At the r2SCAN level, Ba3MgTa2O9 in P63/mmc shows a bulk modulus of 119 GPa.
According to r2SCAN+rVV10, F12 P4 Pd1 in I-43m has a bulk modulus of 13 GPa.
At the r2SCAN level, half-Heusler FeTiTe shows a bulk modulus of 157 GPa.
At the r2SCAN level, Sc2Pd5Ge3 in Cmc21 shows a bulk modulus of 136 GPa.
At the r2SCAN level, Hf2 Nb1 Tl1 in Cmcm shows a bulk modulus of 121 GPa.
According to r2SCAN+U, Li2FeSiO4 in Pmn21 has a bulk modulus of 98 GPa.
At the r2SCAN+U level, Fe1 La1 O4 Sr1 in I4mm shows a bulk modulus of 151 GPa.
At the r2SCAN level, Ta4Co4Si7 in I4/mmm shows a bulk modulus of 237 GPa.